Simulation summary

AcCd2BiO6 (R3, No. 146) (R3 chemical order, 50% hetero-pairs) was studied in HSE, where its total energy minus that of the R3 configuration in which 71% of pairs are unlike equals -0.061 meV/atom.